## In-Ga-O in the amorphous phase (In:Ga at. ratio 1:2), O atom (bonded to 1 In and 2 Ga; 3.08 Å from the defect) at an O vacancy (charge 0; the missing O was bonded to 1 In and 3 Ga; nearest metals In at 1.8 Å, Ga at 1.9 Å, Ga at 2.3 Å, Ga at 2.3 Å and Ga at 3.2 Å)
HSE06 on r2SCAN geometries results
remark: such values missed their lab check; a learned potential made the glass
quadrupole coupling C_Q of ¹⁷O: 5.81 MHz

## melt-quenched amorphous InGaZnO₄ (quench rate 3 K/ps), O atom (bonded to 1 In, 2 Ga and 1 Zn; 3.11 Å from the defect) at an O vacancy (charge 0; the missing O was bonded to 2 In and 1 Ga; nearest metals Ga at 1.5 Å, In at 1.8 Å, In at 2.4 Å, Zn at 3.2 Å and Zn at 3.2 Å)
LAK on r2SCAN geometries results
remark: such values missed their lab check; a learned potential made the glass
quadrupole coupling C_Q of ¹⁷O: 1.30 MHz